1. Sr2AlNbO6 (Fm-3m), Ir substituting for Nb, 1 in 4: MACE-MPA-0+D3(BJ) (machine-learned potential) substitution energy E$_{sub}$ 7.67 eV
2. lacroixite (NaAlPO4F), Si substitutional on P (SiP), 1 of 4 replaced: r2SCAN+rVV10 total spin magnetic moment of the cell 1 μ_B, largest atomic spin magnetic moment 0.278 μ_B
3. NbMo8 (I4/mmm): HSE ΔE$_f$ -0.05 eV per atom
4. Ba$_3$Rh (Cmcm, orthorhombic): SevenNet-l3i5 (machine-learned potential) cell volume per atom 44.1 Å3/atom
5. In$_3$Ga$_3$AsSb$_5$ (Cm, monoclinic), neutral As$_{\mathrm{Ga}}$ (next to 1 As and 3 Sb), 36-atom cell: r²SCAN DOS near E$_F$ (about ±0.4 eV) 0.092 states/eV per atom
6. Sc$_3$CoAl$_3$Sn$_2$ (P31m, trigonal), neutral Sn$_{\mathrm{Sc}}$, 27-atom cell: r²SCAN DOS near E$_F$ (about ±0.4 eV) 0.407 states/eV per atom
7. Y$_6$ScGaN$_8$ (P2/m, monoclinic), neutral Vac$_{\mathrm{Y}}$ (site 3 of 4), 32-atom cell: mBEEF (remark: doubtful: the moment doesn't fit the electron count, so bands are partly filled on this k-mesh) total spin magnetic moment of the cell 2.076 μ_B, largest atomic spin magnetic moment 0.345 μ_B
8. CaNi$_4$Sb$_2$ (P4$_2$/mnm, tetragonal), (100) surface, 11.3 Å film: PBEsol+DMFT largest long-lived d-shell local moment in the paramagnetic state 0.203 μ_B, maximum instantaneous local moment of a d shell 0.994 μ_B, ratio of the quasiparticle effective mass to the band mass 1.531
9. ZrBrCl (R3m, rhombohedral), two-dimensional structure, 3 layers: N12-SX (remark: doubtful) ionisation energy 4.23 eV
10. ordered GaP$_{0.625}$As$_{0.375}$ (P1, triclinic), neutral Vac$_{\mathrm{P}}$ (site 5 of 5), 32-atom cell: r²SCAN avg. 1NN radial relaxation around the defect (+ outward, − inward) -0.123 angstrom, greatest distance moved by any host atom 0.486 angstrom
11. A15 V$_3$Ir (Pm$\bar{3}$n, cubic), Pt$_{\mathrm{V}}$, 1 in 24: r²SCAN lattice parameter a 4.763 angstrom, mean dopant–neighbour distance over the 14 closest atoms 2.792 angstrom, per-atom volume change ΔV/V$_0$ 0.455 %
12. β-ZrSi (Cmcm), Bi substituting for Si, 1 in 12: r2SCAN+rVV10 DOS near E$_F$ (about ±0.4 eV) 0.384 states/eV per atom
13. half-Heusler TiNiSb, Cu$_{\mathrm{Ni}}$, 1 in 8: HSE DOS near E$_F$ (about ±0.4 eV) 0.661 states/eV per atom
14. InGa$_3$P$_3$Sb (P3m1, trigonal), (11$\bar{2}$0) surface, 4.0 Å film: HISS+SOC calculated band-gap energy 2.52 eV
15. W$_2$TiSiC$_4$ (P3m1, trigonal): PET-MAD-S 1.6 (machine-learned potential) (remark: without LO-TO splitting) ω$_{max}$(Γ) 767 1/cm
16. NbVInC (P$\bar{3}$m1, trigonal): TM DOS near E$_F$ (about ±0.4 eV) 0.576 states/eV per atom
17. TaWMoSi$_6$ (I4mm, tetragonal), neutral Vac$_{\mathrm{Si}}$ (next to 4 Mo, 5 Si and 1 W), 36-atom cell, from the pure elements: r²SCAN (remark: doubtful) defect formation enthalpy ΔH$_f$ 3.02 eV
18. Co$_8$FeRu$_5$Ni$_2$ (I$\bar{4}$2m, tetragonal): HSE12s DOS near E$_F$ (about ±0.4 eV) 0.350 states/eV per atom, spin polarization around the Fermi energy -23.10 %, largest atomic spin magnetic moment 3.492 μ_B
19. V3Mo3B4 (C2), Cr substituting for V (6-fold site), 1 in 9: GGA-PBEsol substitution energy E$_{sub}$ 0.88 eV
20. sinoite (Si$_2$N$_2$O), Mn$_{\mathrm{Si}}$, 1 in 16: HSE substitution energy E$_{sub}$ 4.94 eV
21. YZr3 (P63/mmc), (10-10) surface, 11.4 Å film: r²SCAN DOS near E$_F$ (about ±0.2 eV) 1.128 states/eV per atom
22. Mg$_4$Pt$_2$GaGe (P$\bar{6}$m2, hexagonal), (11$\bar{2}$0) surface, 4.4 Å film: HSE (remark: doubtful: it includes the strain energy of another functional's geometry) specific surface energy 1.12 J/m2
23. σ-Ni2P2O7 (P21/c), neutral Ni vacancy, 44-atom cell: GGA-PBEsol (remark: not the ground state; doubtful: the moment doesn't fit the electron count, so bands are partly filled on this k-mesh) total spin magnetic moment of the cell 15.31 μ_B, largest atomic spin magnetic moment 1.759 μ_B
24. Bi2Si3O9 (P63/m): HSE calculated width of the largest electronic gap close to E$_F$ 4.906 eV, calculated HOMO-LUMO gap 4.906 eV